CoGa8La2 in P4/mmm, no. 123, -2% axial strain in the [100] direction | PET-OMat-S (machine-learned potential) | strain-induced change in total energy 2.852 meV per atom | uniaxial stress (+ tensile, − compressive) -2.301 GPa
Mo2ReS8W, 2D sheet, -1% uniaxial strain along the shortest lattice vector | PET-MAD-S 1.6 (machine-learned potential) | strain-induced change in total energy 0.990 meV per atom | uniaxial stress (tension positive) -1.121 N/m
N-Nb2O5, ε_biax = +1.5% in the (100) plane | PET-OMAD-S (machine-learned potential) | strain-induced change in total energy 4.716 meV per atom | mean in-plane stress σ_∥ (positive = tensile) 3.559 GPa
Ga6NP5 in P3m1, no. 156, under biaxial strain of +1% in the (0001) plane, other dimensions fixed | DFT (r2SCAN) | strain-induced change in total energy 2.622 meV per atom | mean in-plane stress σ_∥ (positive = tensile) 2.227 GPa
AgO8P2Rh in C2/m, no. 12, ε_biax = +2% in the (001) plane | DFT-PBEsol (remark: doubtful) | strain-induced change in total energy 4.661 meV per atom | mean in-plane stress σ_∥ (positive = tensile) 3.436 GPa
AgCuHgSnTe4 in I-4, no. 82, -3% axial strain in the [100] direction | SevenNet-0 (machine-learned potential) | strain-induced change in total energy 1.485 meV per atom | uniaxial stress (+ tensile, − compressive) -0.452 GPa
Ba3In2O6 in I4/mmm, no. 139, under biaxial strain of -2.4% in the (001) plane, other dimensions fixed | SCAN | strain-induced change in total energy 20.00 meV per atom | mean in-plane stress σ_∥ (positive = tensile) -7.542 GPa
MgCd3S3Se in Pmmm, +1.5% biaxial strain in the (100) plane, other dimensions held | DFT (r2SCAN) | strain-induced change in total energy 4.500 meV per atom | mean in-plane stress σ_∥ (positive = tensile) 2.580 GPa
CsCuRb4Sb2 in R-3m, no. 166, sheared by +1.5% between the [0001] and [1-100] axes | vdW-DF-cx | strain-induced change in total energy 0.042 meV per atom | shear stress 0.028 GPa
CrCu3 in Pmmn, -1% biaxial strain in the (001) plane | PET-OMat-S (machine-learned potential) | strain-induced change in total energy 1.598 meV per atom | mean in-plane stress σ_∥ (positive = tensile) -2.032 GPa
ordered Hg0.8Zn0.2Se0.2Te0.8 in I-4m2, no. 119, ε_biax = -1% in the (001) plane | DFT (r2SCAN) | strain-induced change in total energy 0.943 meV per atom | mean in-plane stress σ_∥ (positive = tensile) -0.445 GPa
CF3I in Cmc2_1, no. 36, ε_biax = -0.75% in the (010) plane | PBEsol+D3 | strain-induced change in total energy 0.121 meV per atom | mean in-plane stress σ_∥ (positive = tensile) -0.150 GPa
CoNiGe2Si2 in R3m, +1% biaxial strain in the (0001) plane | PET-OMat-S (machine-learned potential) | strain-induced change in total energy 1.306 meV per atom | mean in-plane stress σ_∥ (positive = tensile) 1.565 GPa
As2F2O6Zr in P-3m1, no. 164, -1.2% axial strain in the [0001] direction | rev-vdW-DF2 | strain-induced change in total energy 0.283 meV per atom | uniaxial stress (+ tensile, − compressive) -0.107 GPa
B7N4P3 in I-4m2, no. 119, +1% axial strain in the [100] direction | PET-MAD-S 1.6 (machine-learned potential) | strain-induced change in total energy 1.189 meV per atom | uniaxial stress (+ tensile, − compressive) 4.539 GPa
Co7Ti in Fm-3m, no. 225, ε_biax = -0.75% in the (001) plane | SevenNet-0 (machine-learned potential) | strain-induced change in total energy 0.662 meV per atom | mean in-plane stress σ_∥ (positive = tensile) -1.298 GPa